Calculated properties

Formula, Space group, Theory, Result
cubic NbMn, Pm3̄m, r2SCAN, optical reflectivity R at 450 nm 62 %; optical reflectivity R at 550 nm 64 %; optical reflectivity R at 633 nm 64 %; optical reflectivity R at 650 nm 63 %
trigonal ordered Cs₁.₅Rb₀.₅OsO₄, P3̄m1, r2SCAN shifted to the HSE06 gap, real part of the refractive index at 589 nm with the electric field perpendicular to c 1.86; refractive index nc at 589 nm 1.91